Calculated properties

CoPd3Au2Sn8 [Pm] was studied in r²SCAN, where its calculated energy band gap equals 0.00 eV.